{"formula": "SrCeN2", "sg": "R-3m, no. 166", "xc": "derived from the RPA on formation and cohesion (on PBEsol's orbitals)", "formation energy per N atom by the RPA [eV]": -2.62}
{"formula": "Ca3N2", "sg": "C2/m, no. 12", "xc": "derived from the RPA on formation and cohesion (on PBEsol's orbitals)", "formation energy per N atom by the RPA [eV]": -1.93}